Calculated properties

Pt3Au (001) (C2/c) (t_film = 6.9 Å) was studied in PBEsol (remark: doubtful), where its DOS near E_F (about ±0.2 eV) equals 1.589 states/eV per atom.
Ti6CN5 (100) (C2/m) (t_film = 4.5 Å) was studied in PBE, where its DOS near E_F (about ±0.2 eV) equals 0.409 states/eV per atom.
Within PBE+D3(BJ), a nanosheet of CuSnO2 (P4mm) (number of layers: 2) (remark: doubtful) is found to have a DOS near E_F (about ±0.2 eV) of 0.274 states/eV per atom.
The (10-11) surface of AuCu4 (R-3m) (4.6 Å film) was studied in r2SCAN+rVV10, where its DOS near E_F (about ±0.2 eV) equals 0.285 states/eV per atom.
β-LiPb (Pm-3m) was studied in r2SCAN, where its DOS near E_F (about ±0.2 eV) equals 0.332 states/eV per atom and its Fermi velocity averaged over the Fermi surface equals 14.67 10⁵ m/s.
Within PBE, HfTiSi4 (010) (Amm2) (t_film = 5.4 Å) is found to have a DOS near E_F (about ±0.2 eV) of 0.783 states/eV per atom.
rutile-type IrO2 (110) (t_film = 16.0 Å) was studied in PBE, where its DOS near E_F (about ±0.2 eV) equals 0.611 states/eV per atom.
Within LDA, face-centered cubic Zr (001) (t_film = 8.9 Å) is found to have a DOS near E_F (about ±0.2 eV) of 1.904 states/eV per atom.
Within LDA, HfTiCSi (010) (Pmc21) (t_film = 9.6 Å) is found to have a DOS near E_F (about ±0.2 eV) of 0.499 states/eV per atom.
hcp Ag (0001) (P63/mmc) (t_film = 11.8 Å) was studied in SCC-DFTB (tight binding), where its DOS near E_F (about ±0.2 eV) equals 0.360 states/eV per atom.
Within PBE, rock salt NbC (001) (t_film = 9.0 Å) is found to have a DOS near E_F (about ±0.2 eV) of 0.409 states/eV per atom.
Within r2SCAN, MoN (10-10) (P63/mmc) (t_film = 4.9 Å) is found to have a DOS near E_F (about ±0.2 eV) of 0.445 states/eV per atom.
GeSi2C2Sn (I-4m2) was studied in r2SCAN+rVV10, where its DOS near E_F (about ±0.2 eV) equals 0.086 states/eV per atom.
A (11-20)-oriented film of Al (~10 Å thick, outermost Al replaced by W) was studied in RPBE, where its DOS near E_F (about ±0.2 eV) equals 0.603 states/eV per atom.
Within WC, the (11-20) surface of TaAl (P-6m2) (5.9 Å film) is found to have a DOS near E_F (about ±0.2 eV) of 0.722 states/eV per atom.
Within LDA, a (110)-oriented film of ScVSi4 (approximately 8 Å thick, indexed in the ordered unit cell, with Y on the outermost Sc sites) (remark: doubtful: the cells may differ in a second way, such as a distortion that only some of them made, so their differences needn't come from the stated change) is found to have a DOS near E_F (about ±0.2 eV) of 0.753 states/eV per atom and a maximum spin magnetic moment on a single atom of 0.000 μB.
Within AM05, the (100) surface of TiFe3Co2 (Cmmm) (6.0 Å film) (remark: doubtful) is found to have a DOS near E_F (about ±0.2 eV) of 0.922 states/eV per atom, a spin polarization P close to the Fermi level of -54.13 % and a maximum spin magnetic moment on a single atom of 2.563 μB.
The (11-20) surface of alpha-Ta2C (P-3m1) (4.6 Å film) was studied in PBEsol, where its DOS near E_F (about ±0.2 eV) equals 0.790 states/eV per atom.
Within r2SCAN, fcc Ni (111) (t_film = 8.1 Å) is found to have a DOS near E_F (about ±0.2 eV) of 1.187 states/eV per atom, a spin polarization P close to the Fermi level of -75.41 % and a maximum spin magnetic moment on a single atom of 0.794 μB.
Within AM05, a (101)-oriented film of CuO (~8 Å thick, outermost O replaced by Se) (remark: doubtful: the cells may be in different spin or electronic states, so their differences needn't come from the stated change) is found to have a DOS near E_F (about ±0.2 eV) of 0.534 states/eV per atom, a spin polarization P close to the Fermi level of 4.87 % and a maximum spin magnetic moment on a single atom of 0.170 μB.
When Ni3Mn (Pm-3m) is measured, the ordered moment is 3.2 μB (for Mn, ordered alloy). L12 Ni3Mn (Pm-3m) was studied in PBEsol, where its DOS near E_F (about ±0.2 eV) equals 1.122 states/eV per atom, its spin polarization P close to the Fermi level equals 10.21 % and its maximum spin magnetic moment on a single atom equals 3.059 μB.
Within r2SCAN, a (110)-oriented film of IrAl (~11 Å thick, outermost Al replaced by W) is found to have a DOS near E_F (about ±0.2 eV) of 0.609 states/eV per atom.
Within PBE, MoGeSi (010) (Cmmm) (t_film = 12.1 Å) is found to have a DOS near E_F (about ±0.2 eV) of 0.428 states/eV per atom.
Ru2Pt (001) (Immm) (t_film = 16.5 Å) was studied in PBE, where its DOS near E_F (about ±0.2 eV) equals 1.345 states/eV per atom.